DFT-r2SCAN predicts that orthorhombic Mn<sub>4</sub>Ir<sub>2</sub>Rh<sub>4</sub>Pt<sub>2</sub>Al<sub>3</sub>Ga (Fmm2) (remark: doubtful: it includes the strain energy of another functional's geometry) has a mixing energy relative to Mn<sub>2</sub>IrRh<sub>2</sub>PtAl<sub>2</sub> and Mn<sub>2</sub>IrRh<sub>2</sub>PtGa<sub>2</sub> in the P-4m2 structure of -0.609 meV/atom.

HISS predicts that a tetragonal Cs<sub>2</sub>MnF<sub>2</sub>Cl<sub>4</sub>(100) slab (I4/mmm) (13.8 Å film) has a theoretical bandgap of 2.35 eV.

DFT-r2SCAN gives S substituting for O in Li8TaO6 (R-3) (16.7% S) a lattice constant c of 16.15 Å, an avg. dopant–NN distance (7 neighbors) of 2.372 Å and a volumetric strain based on volume per atom of 15.46 %.

HISS+SOC gives a hexagonal Au<sub>2</sub>Ga<sub>2</sub>Sb(0001) slab (P6<sub>3</sub>/mmc) (12.8 Å film) (remark: doubtful) a workfunction of 4.31 eV.

DFT-r2SCAN gives a thin (110)-oriented layer of Ca<sub>2</sub>Sn<sub>2</sub>AsP (about 12 Å thick) a theoretical bandgap of 0.00 eV.

DFT-HSE06 predicts that ScSbS2 (C2/c) has a theoretical bandgap of 0.00 eV.

r2SCAN+D3(BJ) predicts that a monoclinic Sr<sub>2</sub>AgGe<sub>2</sub>(001) slab (C2/m) (9.8 Å film) has a near-Fermi-level density of states (DOS, window half-width ≈ 0.2 eV) of 0.681 states/eV per atom.

DFT-HSE06 gives the (100) surface of Pd5Sn (Cmmm) (8.0 Å film) a theoretical bandgap of 0.00 eV.

HISS gives a tetragonal Hf<sub>2</sub>Ni<sub>2</sub>Sn(100) slab (P4<sub>2</sub>/mnm) (3.5 Å film) (remark: doubtful: it includes the strain energy of another functional's geometry) a surface energy per unit area of 2.17 J/m².

DFT-PBEsol gives tetragonal Ca<sub>5</sub>RhPd<sub>4</sub> (P4/mmm) a mean atomic volume of 20.4 A^3/atom.

DFT-PBEsol predicts that an orthorhombic K<sub>2</sub>PdS<sub>2</sub>(100) slab (Immm) (7.2 Å film) has a conduction band minimum below the vacuum level of 2.50 eV.

optB88-vdW predicts that the point defect Pt<sub>Ti</sub> (6-fold site) in hexagonal titanium(II) oxide (TiO) (P-62m) (1 in 18) has a near-Fermi-level density of states (DOS, window half-width ≈ 0.4 eV) of 0.259 states/eV per atom.